DFT results

formula	symmetry	functional	result
Bi2Cl6Cs3I3	P-3m1	r2SCAN+rVV10	absolute value of the nuclear quadrupole coupling constant of iodine 603 MHz; highest pure quadrupole resonance frequency of iodine 180 MHz; EFG V_zz (Cl) 12.3 ×10²¹ V/m²; Cl quadrupolar asymmetry parameter η_Q 0.01; absolute value of the nuclear quadrupole coupling constant of chlorine 24.4 MHz; highest pure quadrupole resonance frequency of chlorine 12.2 MHz
CuAl2Se3S	P1	r²SCAN	absolute value of the nuclear quadrupole coupling constant of sulfur 11.0 MHz; highest pure quadrupole resonance frequency of sulfur 5.66 MHz